Formula; System; Theory; Remark; Trap energy E_T − E_V for the +2/+1 transition, with respect to the a-La2O3 valence band [eV]
interstitial hydrogen near the interface between amorphous La2O3 and the underlying amorphous SiO2; amorphous La2O3 layer, 4.0 Å away from interface 1, bonded to 1 oxygen when the charge is +2 and to 2 lanthanum when it is -1; TASK; "one site in one model; one charge is only metastable; the glass itself may hold the carrier; not converged with the cell's size; its depth differs with its charge; the same calculation in HSE06 missed its lab check"; -0.02
oxygen vacancy (V_O) close to the interface between amorphous La2O3 and amorphous HfO2; at a depth of 3.2 Å in amorphous HfO2 from interface 2, 3-fold coordinated by Hf; r2SCAN meta-GGA; "one site in one model; a metastable level in HSE06; not converged with the cell's size; a lower structure may be missing; the same calculation in HSE06 missed its lab check"; 2.67